Calculated properties

tetragonal PdNiCuAl (space group #119) / rMS-RPBEl / enthalpy of formation: -0.51 eV atom⁻¹
Y3ScO (space group Pm-3m) / BEEF-vdW / enthalpy of formation: -1.14 eV atom⁻¹
trigonal Cu3In2 (space group #164) / WC (remark: doubtful: it includes the strain energy of another functional's geometry) / enthalpy of formation: 0.02 eV atom⁻¹
monoclinic BaPbTi3O8 (space group #8) / r2SCAN meta-GGA / enthalpy of formation: -3.03 eV atom⁻¹